First-principles data

crystal	space group	system	method	surface energy [J/m2]
(1 1 0) Li3ZnAl2 surface	P21/m, monoclinic	-	DFT-r2SCAN	0.82
(11-20) Ni4Ga3Si surface	R3, rhombohedral	non-spin-polarized	DFT-r2SCAN	1.62
(1 1 0) BeCdSi2As4 surface	I-4, tetragonal	-	DFT-r2SCAN	0.74
(01-15) Sr3Nb2O8 surface	R-3m, rhombohedral	-	DFT-r2SCAN	0.72